DFT results

According to HISS, interstitial O2 in amorphous In-Ga-O (In:Ga = 1:5) (remark: a learned potential made the glass; not checked against measurements, and a related check on crystals missed) has a spread (standard deviation) of the effective U across sites neighbouring voids of 0.36 eV.